Computed values

Calculations on stibioclaudetite (SbAsO3) with r2SCAN+D4 yield a shear modulus of 18 GPa and a Young's modulus of 42 GPa.
With r2SCAN+rVV10, we obtain for tetradymite-type Sb2Te2Se a shear modulus of 20 GPa and a Young's modulus of 49 GPa.
With r2SCAN meta-GGA, we obtain for La2Sn2O7 (Fd-3m) a shear modulus of 86 GPa and a Young's modulus of 221 GPa.
Calculations on LiFe2F7 (P21/c) with r2SCAN+U yield a shear modulus of 34 GPa and a Young's modulus of 82 GPa.
With r2SCAN+rVV10, we obtain for GaSCl (P3m1) a shear modulus of 16 GPa and a Young's modulus of 41 GPa.
Calculations on ordered Hf0.5Ti0.5O (Imm2) with r2SCAN+U yield a shear modulus of 168 GPa and a Young's modulus of 407 GPa.
Calculations on SrIr2As2 (P4/nmm) with r2SCAN meta-GGA yield a shear modulus of 57 GPa and a Young's modulus of 150 GPa.
Calculations on HfRu2Ir2Ga2Al (R3m) with r2SCAN+rVV10 yield a shear modulus of 115 GPa and a Young's modulus of 298 GPa.
With r2SCAN+rVV10, we obtain for Ba3SnS4 (R3m) a shear modulus of 17 GPa and a Young's modulus of 44 GPa.
With r2SCAN meta-GGA, we obtain for Ag2CdSiO4 (I-4) a shear modulus of 17 GPa and a Young's modulus of 49 GPa.
With r2SCAN meta-GGA, we obtain for Ag2Mo3O9 (P-3m1) a shear modulus of 98 GPa and a Young's modulus of 258 GPa.
With r2SCAN meta-GGA, we obtain for G-phase MnAl12 a shear modulus of 66 GPa and a Young's modulus of 156 GPa.
With r2SCAN meta-GGA, we obtain for V2WRe (P4/mmm) a shear modulus of 122 GPa and a Young's modulus of 319 GPa.
Calculations on AgCuWTe4 (I222) with r2SCAN meta-GGA yield a shear modulus of 11 GPa and a Young's modulus of 28 GPa.
Calculations on YAsO3 (P21/c) with r2SCAN+rVV10 yield a shear modulus of 55 GPa and a Young's modulus of 140 GPa.
With r2SCAN+rVV10, we obtain for InGeS (R-3m) a shear modulus of 23 GPa and a Young's modulus of 57 GPa.
With r2SCAN meta-GGA, we obtain for KNi2In9 (P6/mmm) a shear modulus of 25 GPa and a Young's modulus of 64 GPa.
With r2SCAN+U, we obtain for Fe2O3 (C2/m) a shear modulus of 61 GPa and a Young's modulus of 162 GPa. Measurements on Fe2O3 (hematite, R-3c) find a Young's modulus of 200 GPa (approximate). Measurements on Fe2O3 (α-alumina structure, R-3c) find a shear modulus of 88.2 GPa (single crystal, 300 K, dislocation shear modulus from single-crystal stiffnesses, not isotropic average).
Calculations on Sc4GaGe3O4 (P-4m2) with r2SCAN meta-GGA yield a shear modulus of 48 GPa and a Young's modulus of 125 GPa.
With r2SCAN meta-GGA, we obtain for Pd3S4 (Fd-3m) a shear modulus of 28.8 GPa and a Young's modulus of 79.6 GPa.
Calculations on LiTlGaSbO6 (R3) with r2SCAN+rVV10 yield a shear modulus of 83 GPa and a Young's modulus of 212 GPa.
With r2SCAN meta-GGA, we obtain for AgMnSe2 (I-42d) a shear modulus of 7 GPa and a Young's modulus of 21 GPa.
Calculations on PbMnTaO5 (Pbam) with r2SCAN meta-GGA yield a shear modulus of 53 GPa and a Young's modulus of 138 GPa.
With r2SCAN+rVV10, we obtain for Ta9As (P4/nmm) a shear modulus of 73 GPa and a Young's modulus of 190 GPa.